First-principles data

(101)-oriented alpha-cristobalite SiO2 with 4.9 Q3 Si-OH surface sites per nm², band of the O-H stretch of hydrogen-bonded OH bonded to Si (one mode per cell) at the reacting site after the step O-H* + InMe3 → O-InMe2* + CH4, slab model with a cell area of 1.6 nm² | r2SCAN+rVV10 (remark: the product may have lower forms) | mean length of the stretching bonds 0.977 Å | Cartesian force constant between the bond's two atoms (along the bond) 43.2 eV/Å² | hydrogen-bond length from H to O 2.06 Å
(0001) face of beta-Si3N4 carrying 6.0 NH2 sites and 6.0 NH sites per nm², band of the symmetric Hf-O stretch of O bonded to C and Hf (one mode per cell) at the reacting site after the step N-H* + Hf(OMe)4 → N-Hf(OMe)3* + MeOH, slab model with a cell area of 1.5 nm² | DFT (PBEsol) (remark: the product may have lower forms) | mean length of the stretching bonds 2.011 Å
H-covered Si(001)-2×1, band of the Ge-H stretch of GeH bonded to three Si (one mode per cell) at the reacting site after the step H* + H* → H2(g) (with one atom from each of two neighbouring top atoms that aren't dimerised (SiH-H and GeH-H); each site atom also has an outer H), 2.4 nm² cell | DFT (PBEsol) (remark: the product may have lower forms) | mean length of the stretching bonds 1.546 Å
bare AlN(10-10), band of the symmetric C-H stretch of CH3 bonded to Al and Si (one mode per cell) at the reacting site after the step SiMe3(NMe2) → SiMe3* + NMe2*, slab model with a cell area of 0.9 nm² | rev-vdW-DF2 (remark: the product may have lower forms) | mean length of the stretching bonds 1.112 Å